With DFT (LDA), we obtain for CSi11 (Pmm2) (remark: doubtful: it includes the strain energy of another functional's geometry) a formation energy per atom of 0.12 eV per atom.